D0a NbNi₃; DFT (PBEsol); logarithmic average phonon frequency ω_log 20.4 meV; λ × mean-squared phonon energy 139 meV²